Calculated properties

Within SCAN, WNb (R-3m) (remark: doubtful: it includes the strain energy of another functional's geometry) is found to have an E − E(Cmme) of 489.6 meV per atom.